NaErO2 [C2/c], Na vacancy, site 4e at 0 0.06 0.25, in the growth that favours it most by r2SCAN with HSE06 band edges (remark: further charges may be stable) -> formation energy with Fermi level in mid gap 0.31 eV
MgBe2S3 [Cc], Li on Mg's site by r2SCAN with HSE06 band edges -> unpaired electrons (charge +1) 0.00, unpaired electrons (charge 0) 1, unpaired electrons (charge -1) 0.00
orthorhombic Al1 Ga1 In1 Sb3 [Imm2], substitutional Si impurity at the Al site (Si_Al), growth conditions most conducive to defect formation by r2SCAN+rVV10 with HSE06 band edges -> formation energy with Fermi level at valence band top (charge +1) 0.35 eV, formation energy with Fermi level at valence band top (charge 0) 1.29 eV, formation energy with Fermi level at valence band top (charge -1) 2.44 eV
LaSbS [P4/nmm], (001) surface, ending in S over La by r2SCAN+rVV10 -> tensile surface stress averaged over directions 2.1 N/m
monoclinic Ag2 Cd1 S2 Se2 Si1 (100) [C2], outermost layer a half layer of Ag, subsurface Se, from the bulk band edges by HSE -> ionization energy 5.52 eV
tetragonal O5 Si1 Sr3 (100) [I4/mcm], outermost layer Sr, subsurface 2 O by r²SCAN (remark: The ionisation energy lies outside the usual range, so it may be wrong) -> tensile surface stress averaged over directions 0.3 N/m
orthorhombic ordered AgSn0.5Ge0.5S2 [Pmn21], Ge on the Sn site (Ge_Sn) by r2SCAN with HSE06 band edges -> emission width at 300 K (hole capture at charge -2) 0.45 eV
monoclinic Bi1 O4 Sc1 (010) [P2/c], outermost layer 2 O, subsurface Bi by r²SCAN -> outer atoms move out from slab middle (O) 0.03 Å
trigonal Si7 Zr10 (10-10) [P-31m], outermost layer 2 Si, subsurface 2 Zr by r²SCAN -> outer atoms move out from slab middle (Si) -0.06 Å
rhombohedral ordered Ba0.8Sr0.2SnO3 [R-3m], vacant O site (Va_O), 9e (0.5, 0, 0) by r2SCAN with HSE06 band edges (remark: further charges may be stable; The perfect crystal gains by a distortion that a defect or a carrier set off in another calculation, so it is probably unstable at 0 K, and these numbers are for the undistorted form) -> transition level above valence band (+2/+1) 2.48 eV, transition level below conduction band (+2/+1) 0.14 eV, transition level above valence band (+1/0) 2.59 eV, transition level below conduction band (+1/0) 0.03 eV
cubic Co1 La4 Mg1 (110) [F-43m], outermost layer 2 La (out of 5 La), subsurface Co, 3 La (out of 5 La) and Mg by r²SCAN -> work function 2.53 eV
Y2Cu(SO4)2(TeO3)2 [P-1], (011) surface, ending in half a plane of O over half a plane of S2O2, O, half a plane of O and Y by r²SCAN -> moment within spheres of topmost atoms (Cu) 0.67 μB